MACE-MPA-0 (machine-learned potential) predicts that hexagonal YCo3AlSi (P6_3/mmc) has a volume of 14 Å³/atom. WC predicts that tetragonal TaNbCN (P4/mmm) has a density of states within about 0.2 eV of the Fermi level of 0.405 states/eV per atom and a mean Fermi velocity of 8.334 10⁵ m/s. DFT (PBE) gives monoclinic TaVO5 (P2_1/m) (+2% biaxial strain in the (100) plane) an energy relative to the unstrained cell of 12.16 meV/atom and a mean in-plane stress, positive in tension of 7.507 GPa. r2SCAN meta-GGA gives CdHfO3 (Pm-3m) a density of 8.418 g/cm³ and a lattice constant a of 4.059 Å. DFT (PBE) gives monoclinic ordered Sn0.25Si0.75S2 (C2) (+5.4% shear strain between [010] and [001]) a calculated smallest direct gap of 2.241 eV. r2SCAN meta-GGA predicts that orthorhombic ZrMoPBr (Pmm2) (on the lattice of ZrMoPI) has a density of states within about 0.2 eV of the Fermi level of 0.329 states/eV per atom and a mean Fermi velocity of 4.427 10⁵ m/s. revPBE+D3(BJ) gives LaGa2 (P6/mmm) (+0.5% biaxial strain in the (0001) plane) a density of states within about 0.2 eV of the Fermi level of 0.495 states/eV per atom, a mean Fermi velocity of 5.180 10⁵ m/s, an energy relative to the unstrained cell of 0.645 meV/atom and a mean in-plane stress, positive in tension of 0.876 GPa. DFT-LDA predicts that corundum-type In2O3 (R-3c) has a calculated smallest direct gap of 0.911 eV. Experimentally, In2O3 (bixbyite, Ia-3) has a band gap of 2.9 eV. MACE-MPA-0 (machine-learned potential) gives trigonal Zn3S2Se (P3m1) a formation energy of -0.8 eV/atom. PBE+D4 predicts that trigonal TlGaSSe (P3m1) has a formation energy of -0.4 eV/atom. DFT-LDA predicts that CuAu-ordered InGaP2 (P-4m2) has an elastic constant C33 of 119.3 GPa, an elastic constant C44 of 54.99 GPa, a Poisson's ratio (Hill average) of 0.273, a Vickers hardness (empirical estimate) of 6.406 GPa, a longitudinal speed of sound in a polycrystal of 5.417 km/s and a transverse speed of sound in a polycrystal of 3.029 km/s. HSE06@PBE gives monoclinic ordered GeS0.125Se0.875 (Cm) (+0.8% biaxial strain in the (001) plane) a calculated band gap of 1.4 eV. PBE+U gives orthorhombic La3CrSnO8 (Cmcm) a net magnetic moment of 0.1 μB/atom. DFT (PBEsol) gives RbCuAlN2 (P-4m2) (+0.5% biaxial strain in the (001) plane) a volume of 17 Å³/atom. PET-OMAD-S (machine-learned potential) predicts that orthorhombic HfTi3CN (Amm2) (remark: without LO-TO splitting) has a highest zone-center phonon frequency of 664 cm-1. DFT (PBEsol) predicts that rhombohedral Ca2Hg3Ge (R-3m) (+1% uniaxial strain along [11-20]) has a volume of 23 Å³/atom. DFT (PBEsol) gives hexagonal ErNb (P-6m2) a density of 10.12 g/cm³, a mean distance to the nearest neighbour of 3.085 Å, a lattice constant a of 3.085 Å, a lattice constant c of 5.178 Å and a mean distance from the Nb site to its 12 nearest neighbours of 3.114 Å. DFT (PBE) gives RuSi (F-43m) a volume of 19 Å³/atom. DFT (PBE) predicts that cubic Ag3CdNiSe4 (P-43m) (spins alternating (111) planes) has a volume of 25 Å³/atom. DFT (PBEsol) predicts that tetragonal MnCoNi6 (P4/mmm) (+1.6% biaxial strain in the (001) plane) has a lattice constant a of 3.540 Å, a lattice constant c of 6.879 Å, a density of 8.976 g/cm³, a mean distance to the nearest neighbour of 2.454 Å, a shortest distance from Ni to its first shell of neighbours of 2.440 Å and a longest distance from Ni to its first shell of neighbours of 2.503 Å. RPBE predicts that Ti3AlC (Pm-3m) has a calculated band gap of 0.0 eV. optB88-vdW gives NbSnS4 (P2/m) (-2.25% uniaxial strain along [010], other dimensions held) a density of states within about 0.2 eV of the Fermi level of 0.408 states/eV per atom. DFT (PBEsol) gives Ti3Ta2Co4Cu (P4mm) a volume of 13 Å³/atom. PET-MAD-S 1.6+D3(BJ) (machine-learned potential) gives rhombohedral ordered InP0.4Sb0.6 (R3m) a lowest optical phonon at the zone centre (negative if imaginary) of 26.87 cm⁻¹.